Simulation summary

Formula; Space group; Method; Remark; Electron band mass [mₑ]
Al4As2PSb; Cm; r²SCAN; doubtful; 0.33